Simulation summary

compound & symmetry & theory & remark & heat of formation [eV/atom] & lab value \\
\hline
tetragonal HfZrGeSi & #123 & PBEsol & - & -0.7 & - \\
cubic Ta$_{3}$AlC & #221 & PBEsol & - & -0.1 & - \\
tetragonal NiCuAl$_{2}$ & #123 & LDA & - & -0.5 & - \\
trigonal ZrSiC$_{2}$ & #156 & rSCAN & doubtful: it includes the strain energy of another functional's geometry & -0.1 & - \\
Ti$_{2}$AlC MAX phase & - & MACE-MPA-0 (machine-learned potential) & - & -0.7 & - \\
CaGaN & P4/nmm & PBEsol & - & -0.8 & - \\
hexagonal MoAl$_{5}$ & #182 & PET-OMAD-S (machine-learned potential) & - & -0.2 & - \\
hexagonal LuAuGe & #186 & PBEsol & - & -0.8 & - \\
TiMoN2 & P-6m2 & PET-OMat-S (machine-learned potential) & - & -1.1 & - \\
tetragonal HfRuPtSi$_{2}$ & #119 & r2SCAN & doubtful: it includes the strain energy of another functional's geometry & -0.8 & - \\
trigonal RuIrAgTi & #156 & LDA & - & 0.1 & - \\
rhombohedral W$_{5}$Nb$_{3}$ & #155 & PET-OMat-S (machine-learned potential) & - & 0.1 & - \\
Y3Ag2Ir & P-3m1 & PET-OMAD-S (machine-learned potential) & - & -0.5 & - \\
rhombohedral Ba$_{2}$PI & #166 & WC & doubtful: it includes the strain energy of another functional's geometry & -1.5 & - \\
Heusler ZrPd2Al & Fm-3m & PET-OMAD-S (machine-learned potential) & - & -0.8 & - \\
Heusler ZrCu$_{2}$Al & - & MACE-MPA-0 (machine-learned potential) & - & -0.4 & - \\
Ta3TiC4 & I4/mmm & PBEsol & - & -0.8 & - \\
TaSi3C4 & P3m1 & r2SCAN & - & -0.2 & - \\
yellow TlI & - & revTPSS & - & -0.7 & formation enthalpy = -31.1 kcal/mol (298 K) \\
K4CdP2 & R-3m & PET-MAD-S 1.6 (machine-learned potential) & - & -0.5 & - \\
Al4PN3 & P-43m & LDA & - & -1.2 & - \\
RuCoSi & F-43m & PET-OMat-S (machine-learned potential) & - & 0.0 & - \\
Al4Sb3P & P-43m & r2SCAN & doubtful: it includes the strain energy of another functional's geometry & -0.3 & - \\
AuPd2In & P-3m1 & AM05 & - & -0.2 & - \\